{"compound": "Ga3NAs2", "space_group": "C2221", "system": "Ge substituting for Ga (next to 2 N), 1 in 12", "method": "PBEsol", "remark": "doubtful: it relaxed to a cell whose proportions differ from the given one's by over 8%", "calculated energy gap between occupied and unoccupied states [eV]": 0.000}
{"compound": "IrAl3", "space_group": "P42/mnm", "method": "PBEsol", "calculated energy gap between occupied and unoccupied states [eV]": 0.000}
{"compound": "monoclinic ZnHg4Cd3Te8", "space_group": "Pm, monoclinic", "system": "neutral V_Cd (site 2 of 3), 32-atom cell", "method": "PBEsol", "calculated energy gap between occupied and unoccupied states [eV]": 0.000}
{"compound": "monoclinic Si7Ge4Sn3", "space_group": "Cm, monoclinic", "system": "neutral V_Si (site 3 of 7), 42-atom cell", "method": "HSE06", "calculated energy gap between occupied and unoccupied states [eV]": 0.000}
{"compound": "trigonal AlGa3Se3S", "space_group": "P3m1, trigonal", "system": "Cl_Se (site 6 of 6), 1 in 18", "method": "HSE06+D3(BJ)", "calculated energy gap between occupied and unoccupied states [eV]": 0.000, "total spin magnetic moment of the cell [μB]": 1, "largest local magnetic moment (spin contribution) [μB]": 0.079}
{"compound": "hexagonal zinc telluride", "space_group": "P6422, hexagonal", "system": "Rh_Zn, 1 in 12", "method": "BEEF-vdW", "calculated energy gap between occupied and unoccupied states [eV]": 0.000}
{"compound": "trigonal TcNiBr6", "space_group": "P-31m, trigonal", "system": "neutral Br_i, 24-atom cell", "method": "r2SCAN+rVV10", "remark": "doubtful: the run may have ended in a false, metastable or unconverged electronic or spin state", "calculated energy gap between occupied and unoccupied states [eV]": 0.000}
{"compound": "monoclinic Ga3In3PAs5", "space_group": "Pm, monoclinic", "system": "neutral V_As (site 2 of 5), 24-atom cell", "method": "MS2", "calculated energy gap between occupied and unoccupied states [eV]": 0.000}